Simulation summary

GGA-PBEsol predicts that tetragonal Ho5Pt3 [P4/ncc, No. 130] (remark: 4f moments left out) has a net spin moment of 0.00 Bohr magnetons per atom.

LAK predicts that orthorhombic Cs3Zn3BiP2 [Cmcm, No. 63] has a net spin moment of 0.00 Bohr magnetons per atom.

r²SCAN gives monoclinic CaRhTe3 [P2_1/c, No. 14] a net spin moment of 0.00 Bohr magnetons per atom.

r²SCAN predicts that rhombohedral MgTa2F12 [R-3, No. 148] has a net spin moment of 0.00 Bohr magnetons per atom.

r²SCAN gives cubic B8SbAs7 [F-43m, No. 216] a net spin moment of 0.00 Bohr magnetons per atom.

r2SCAN+U gives orthorhombic Ba2Bi2O5 [Pbam, No. 55] a net spin moment of 0.00 Bohr magnetons per atom.

r²SCAN gives monoclinic CuScTi9O20 [C2/m, No. 12] a net spin moment of 0.00 Bohr magnetons per atom.

r²SCAN gives triclinic Ni4In2RhRuO12 [P1, No. 1] a net spin moment of 0.15 Bohr magnetons per atom.

r2SCAN+U gives tetragonal CaCo3As8O16 [P-4n2, No. 118] a net spin moment of 0.00 Bohr magnetons per atom.

r²SCAN gives CrNbN [P4/nmm] a net spin moment of 0.00 Bohr magnetons per atom.

r2SCAN+rVV10 predicts that rhombohedral Sr3SnSe3S [R3m, No. 160] has a net spin moment of 0.00 Bohr magnetons per atom.

r2SCAN0 predicts that tetragonal Ba31YO31N [P4mm, No. 99] has a net spin moment of 0.00 Bohr magnetons per atom.

r²SCAN predicts that RbYSe2 [R-3m] has a net spin moment of 0.00 Bohr magnetons per atom.

r²SCAN gives rhombohedral Sc4InN5 [R-3m, No. 166] a net spin moment of 0.00 Bohr magnetons per atom.

r²SCAN predicts that orthorhombic NaBaSr4GeSe5 [Amm2, No. 38] has a net spin moment of 0.00 Bohr magnetons per atom.

r2SCAN+rVV10 gives MgTaN2 [I41/amd] a net spin moment of 0.00 Bohr magnetons per atom.

r²SCAN gives tetragonal Mo13As2 [I4/mmm, No. 139] a net spin moment of 0.00 Bohr magnetons per atom.

r2SCAN+rVV10 predicts that monoclinic OsSbSe [P2_1/c, No. 14] has a net spin moment of 0.00 Bohr magnetons per atom.

r²SCAN gives rhombohedral Al4SiCN4 [R3m, No. 160] a net spin moment of 0.00 Bohr magnetons per atom.

r²SCAN predicts that orthorhombic Ba10La2Cu3O6N6 [Immm, No. 71] (remark: the magnetic order is undecided) has a net spin moment of 0.04 Bohr magnetons per atom.

r²SCAN predicts that FeSi2 [P4/mmm] (remark: the magnetic order is undecided) has a net spin moment of 0.05 Bohr magnetons per atom.

r2SCAN+rVV10 gives Ag3TaSe4 [P-43m] a net spin moment of 0.00 Bohr magnetons per atom.

r²SCAN predicts that rhombohedral YO [R-3m, No. 166] has a net spin moment of 0.00 Bohr magnetons per atom.

r2SCAN+rVV10 predicts that V2O5 [C2] has a net spin moment of 0.00 Bohr magnetons per atom.